dmitryivanovite (Al₂CaO₄), (101̄) surface / r2SCAN / E_surf: 1.49 J m-2
Sn₃O₄ (space group #14), (100) surface / r2SCAN / E_surf: 0.08 J m-2
CdAgTlTe₂ (space group #62), (101) surface / r2SCAN+rVV10 / E_surf: 0.37 J m-2
Bi₂B₃Br₃ (space group #1), (011̄) surface / r2SCAN+rVV10 / E_surf: 0.16 J m-2
AlInO₃ (space group #161), (0001) surface / r2SCAN (remark: may be polar) / E_surf: 1.69 J m-2
InLa₂Ge₂ (space group #127), (201) surface / r2SCAN / E_surf: 0.85 J m-2
Sc2CS (space group P63/mmc), (10-11) surface / r2SCAN / E_surf: 1.55 J m-2
CrCoO₃ (space group #161), (112̄0) surface / r2SCAN / E_surf: 1.91 J m-2
InLaO₃ (space group #148), (0001) surface / r2SCAN / E_surf: 0.77 J m-2
BiW2Se3SBr2Cl (space group C2), (001) surface / r2SCAN / E_surf: 0.02 J m-2
AlCdSbTe (space group #160), (011̄8) surface / r2SCAN+rVV10 / E_surf: 0.55 J m-2
SrLa2O3S (space group R3m), (11-20) surface / r2SCAN / E_surf: 0.94 J m-2
GaZr₂Si₃ (space group #51), (112) surface / r2SCAN / E_surf: 1.69 J m-2
Y₅Si₃C (space group #193), (0001) surface / r2SCAN / E_surf: 1.07 J m-2
Ir₂Ni (space group #71), (013) surface, non-spin-polarized / r2SCAN / E_surf: 2.49 J m-2
Mg3Pt5B (space group Pmc21), (102) surface / r2SCAN / E_surf: 1.57 J m-2
In₄Pt₂Zr₅ (space group #58), (301) surface / r2SCAN / E_surf: 1.57 J m-2
MnV (space group #221), (211) surface / r2SCAN / E_surf: 2.45 J m-2
RhPtSbTe₃ (space group #4), (102̄) surface / r2SCAN+rVV10 / E_surf: 0.67 J m-2
η-carbide Ni₆Mo₆C, (100) surface, non-spin-polarized / r2SCAN / E_surf: 2.72 J m-2
Pd₁₆Hf₅ScSi₇ (space group #107), (114) surface / r2SCAN / E_surf: 1.85 J m-2
Ag₅Cu₃Pt₈ (space group #166), (011̄5) surface / r2SCAN+rVV10 / E_surf: 1.95 J m-2
defect chalcopyrite Al₂CdS₄ (space group #82), (110) surface / r2SCAN / E_surf: 0.72 J m-2
Hf2Zr3TaC3N3 (space group P2/m), (001) surface / r2SCAN / E_surf: 1.63 J m-2
MgGeP2 (space group I-42d), (103) surface / r2SCAN+rVV10 / E_surf: 1.00 J m-2
Zr₃Li₂N₄ (space group #156), (0001) surface / r2SCAN / E_surf: 0.22 J m-2
ZrCo2GaAl4 (space group I4/mmm), (001) surface / r2SCAN / E_surf: 1.63 J m-2
HgCu₂GeTe₂Se₂ (space group #5), (001) surface / r2SCAN+rVV10 / E_surf: 0.49 J m-2
Cu4Mo5O17 (space group P-1), (100) surface / r2SCAN / E_surf: 0.36 J m-2
AgB₃O₅ (space group #33), (201) surface / r2SCAN / E_surf: 0.79 J m-2
Hg₂Zr₂Hf₃C₂N₂ (space group #166), (0001) surface / r2SCAN / E_surf: 0.97 J m-2
Nb₂TaO₃ (space group #123), (001) surface / PBEsol / E_surf: 1.74 J m-2